Computed values

[PBE] WMo3Se2Te6 (Pmm2, No. 25): mean electron effective mass = 0.66 electron masses
[PBE+D3(BJ)] In3Se2S (Cm, No. 8), 2D form, 2L: mean electron effective mass = 0.17 electron masses
[r²SCAN+rVV10] GeBi2Se2Te2 (R3m) (remark: doubtful: the gap is so narrow that the bands may be inverted): mean electron effective mass = 0.24 electron masses
[PBEsol] SnZn2Mg2SiO8 (Imm2, No. 44): mean electron effective mass = 0.28 electron masses
[PBEsol] Ga2Al4As2PSb3 (Pm): mean electron effective mass = 0.08 electron masses
[PBEsol] MgSrC2O6 (Pmc21, No. 26): mean electron effective mass = 1.42 electron masses
[PBE+D3(BJ)] HfSSe (C2/m, No. 12), 2D form, 1L: mean electron effective mass = 0.31 electron masses
[PBE+D3(BJ)] Ga2In2SSe3 (Cm, No. 8): mean electron effective mass = 0.12 electron masses
[rVV10] GeSb2SeTe3 (R3m, No. 160): mean electron effective mass = 0.13 electron masses
[PBEsol] ordered Mg0.8Zn0.2O (I4/mmm, No. 139): mean electron effective mass = 0.34 electron masses
[PBE] InScO3 (R-3, No. 148): mean electron effective mass = 0.43 electron masses
[PBE] Ca2BaF6 (Immm, No. 71): mean electron effective mass = 0.53 electron masses
[PBE+D4] Ga2In4TeSe5 (Cm, No. 8): mean electron effective mass = 0.08 electron masses
[PBEsol] Cd3ZnMgO5 (Cm, No. 8) (remark: doubtful: the gap is so narrow that the bands may be inverted): mean electron effective mass = 0.07 electron masses
[PBE+D3(BJ)] 2H-SnS2: mean electron effective mass = 0.38 electron masses
[PBEsol] Pb2LaNbS5O (Pmm2): mean electron effective mass = 0.37 electron masses
[PBE] ordered In0.5Ga0.5S (Pmn21, No. 31): mean electron effective mass = 0.26 electron masses
[PBEsol] GaAlLi2O4 (C2221, No. 20): mean electron effective mass = 0.44 electron masses
[PBEsol+D3(BJ)] ordered Cd0.5Mg0.5Cl2 (C2/m, No. 12): mean electron effective mass = 0.43 electron masses
[PBEsol] InAl4ScN6 (C2/m, No. 12) (remark: doubtful): mean electron effective mass = 0.56 electron masses
[vdW-DF-cx] RbNa3Mg4F12 (Im-3m): mean electron effective mass = 0.53 electron masses
[PBE] SnAl2Cd3O8 (Cm, No. 8): mean electron effective mass = 0.21 electron masses
[mBJ] SnTiBiNaO6 (R3, No. 146): mean electron effective mass = 0.64 electron masses
[LDA] ordered Sc0.6Al0.4N (Immm, No. 71): mean electron effective mass = 0.31 electron masses
[LDA] ordered W0.75Mo0.25S2 (Cm, No. 8), 2D form, 1L: mean electron effective mass = 0.40 electron masses
[PBE+D3(BJ)] Sb2O2BrI (P4mm, No. 99), 2D form, 1L: mean electron effective mass = 0.22 electron masses
[optB88-vdW] K3AuSi4 (Pmmn) (remark: doubtful): mean electron effective mass = 0.59 electron masses
[LDA] PtSnS2Se2 (P2/m, No. 10), 2D form, 1L: mean electron effective mass = 0.45 electron masses
[PBE+D3] InTe (R3m, No. 160), 2D form, 1L (remark: doubtful): mean electron effective mass = 0.14 electron masses
[PBE+D3(BJ)] ordered Sb2S1.5Te1.5 (C2/m, No. 12), 2D form, 2L: mean electron effective mass = 0.12 electron masses
[PBEsol] Al2ScInO6 (R3, No. 146): mean electron effective mass = 0.41 electron masses
[RPBE] ordered Sn0.5Si0.5C (P63mc, No. 186): mean electron effective mass = 0.34 electron masses